DFT results

* Mn at the coincidence boundary between Rh (111) and TiN (001), A = 1.00 nm² per solute, coincidence lattice of 16:11 surface meshes, azimuthal rotation 4.3°, TiN strained by 2.4% and -0.8%: r²SCAN (remark: not checked against measurements; an idealized interface, with no sites tried inside the TiN) segregation energy from a substitutional site in bulk Rh (negative if bound) (most stable site) -0.12 eV